Computed values

Crystal	Symmetry	Case	Theory	Remark	Result
AgCuAu3Sn3	#156	-3% biaxial strain in the (10-10) plane	r2SCAN	doubtful	energy relative to the unstrained cell 9.090 meV/atom
V2CrSi6	#21	+2% biaxial strain in the (100) plane	PET-OMat-S (machine-learned potential)	-	energy relative to the unstrained cell 12.54 meV/atom; mean in-plane stress, positive in tension 7.796 GPa
CdZnTe2	#160	-1% biaxial strain in the (0001) plane	vdW-DF-cx+U	-	energy relative to the unstrained cell 1.477 meV/atom; mean in-plane stress, positive in tension -0.781 GPa
ZnN2O6	#205	-2.4% uniaxial strain along [110], other dimensions held	PET-OMat-S+D3(BJ) (machine-learned potential)	-	energy relative to the unstrained cell 1.444 meV/atom; uniaxial stress, positive in tension -1.657 GPa
NbMoTi2O8	#21	-4.5% biaxial strain in the (001) plane, other dimensions held	PET-OMat-S (machine-learned potential)	-	energy relative to the unstrained cell 60.44 meV/atom; mean in-plane stress, positive in tension -17.99 GPa
HfZrPt2AlBi	#82	+2% uniaxial strain along [001]	PET-OMAD-S+D3(BJ) (machine-learned potential)	-	energy relative to the unstrained cell 3.805 meV/atom; uniaxial stress, positive in tension 2.991 GPa
V2RuIrRh8	C2/m	+3.6% shear strain between [100] and [010]	SevenNet-0 (machine-learned potential)	-	energy relative to the unstrained cell 5.168 meV/atom; shear stress 3.303 GPa
Sr2HgAsSb	#36	-0.5% biaxial strain in the (001) plane	BEEF-vdW	-	energy relative to the unstrained cell 0.382 meV/atom; mean in-plane stress, positive in tension -0.357 GPa
CuV2O6	P-1	-2% uniaxial strain along [001]	MACE-MPA-0+D3(BJ) (machine-learned potential)	-	energy relative to the unstrained cell 0.169 meV/atom; uniaxial stress, positive in tension 0.696 GPa
NbW8	I4/mmm	+1.5% biaxial strain in the (001) plane	MACE-MPA-0 (machine-learned potential)	-	energy relative to the unstrained cell 13.59 meV/atom; mean in-plane stress, positive in tension 8.667 GPa
Zr2Te	#63	-1.5% biaxial strain in the (010) plane	MACE-MPA-0 (machine-learned potential)	-	energy relative to the unstrained cell 5.192 meV/atom; mean in-plane stress, positive in tension -2.603 GPa
V2PdCu	#123	+3% shear strain between [001] and [110]	PET-OMat-S (machine-learned potential)	-	energy relative to the unstrained cell 3.950 meV/atom; shear stress 3.155 GPa